Calculated properties

| crystal | symmetry | case | method | remark | result |
|---|---|---|---|---|---|
| C5N4 | R3c | - | r²SCAN+D3(BJ) | - | lowest Γ-point phonon frequency excluding acoustic modes (imaginary reported as negative) 50.77 1/cm |
| Ba2LaSbO6 | Fm-3m | - | SCAN+rVV10 | - | V/N 16 Å³/atom |
| Co2Ir | P-6m2 | at the lattice parameters of Ru2Ir | GGA-PBEsol | without LO-TO splitting | top zone-centre optical mode 194 1/cm |
| cubic Na3Sb | Fm-3m | - | GGA-PBEsol | - | frequency of the highest optical mode at Γ in the computed cell 188.9 1/cm |
| BaPdNiGa | R3m | - | GGA-PBEsol | without LO-TO splitting | top zone-centre optical mode 224 1/cm |
| rock salt GaN | Fm-3m | under biaxial strain of -3% in the (111) plane, other dimensions fixed | GFN1-xTB (tight binding) | - | strain energy per atom 18.91 meV/atom; ⟨σ∥⟩ (tension positive) -9.874 GPa |
| CaIrSn | P4/nmm | at p = 6 GPa | rev-vdW-DF2 | - | density of states within about 0.2 eV of the Fermi energy 0.479 states/eV per atom |
| CaV2O6 | C2/m | under biaxial strain of -4.5% in the (001) plane, other dimensions fixed | LDA | - | strain energy per atom 20.09 meV/atom; ⟨σ∥⟩ (tension positive) -4.712 GPa |